DFT results

crystal & system & method & remark & change in work function on coating [eV] \\
\hline
Cu(100) (clean surface) & ordered monolayer of the phosphonic acid C2H7O3P (R-PO(OH)2 → RPO3H* + ½ H2, R = ethyl), 2-molecule cell, 5.26 molecules/nm² & BEEF-vdW on rev-vdW-DF2 geometries & this kind of calculation missed its lab check; such changes were mostly too negative; a proton has passed between the heads, so the equation gives their average form & -0.71 \\